Compound	System	Functional	Remark	Isotropic component of the germanium-73 hyperfine tensor [MHz]	Anisotropic ⁷³Ge hyperfine coupling constant b (A∥ = a + 2b) [MHz]
diamond-cubic Ge	substitutional gallium paired with a monovacancy, at the measured lattice, charge -2, spin 1/2, about Cs symmetry, nucleus: Ge with 4 Ge at 2.45 to 2.52 Å, 2.52 Å from the atom with the most spin, mean of 2 alike	HSE06	probably depends on the cell's size; sensitive to the k-mesh; rough, as it's sensitive to the k-mesh; the isotropic part lacks core polarization	-19.7	-3.44